Calculated properties

## Al(N(CH$_3$)$_2$) adsorbed on Al/Co-terminated CoAl(110)
rev-vdW-DF2 results
minimum adsorbate–surface Al–Co distance: 2.36 Å
shortest bond from adsorbate Al to surface Al: 2.75 Å
Al–N bond length in the adsorbate: 1.78 Å
C–N bond length in the adsorbate: 1.45 Å